{"formula": "SrLaAgIn", "sg": "F-43m", "xc": "r²SCAN", "average volume per atom [Å3/atom]": 30.4}
{"formula": "Ce1 I4 La1", "sg": "P2/m", "xc": "r2SCAN+rVV10", "average volume per atom [Å3/atom]": 39.8}
{"formula": "Al6 Co5 Ru1", "sg": "Cmmm", "xc": "r²SCAN", "average volume per atom [Å3/atom]": 11.7}
{"formula": "C22H40N6NiO2", "sg": "P-1", "xc": "r2SCAN+rVV10", "average volume per atom [Å3/atom]": 7.7}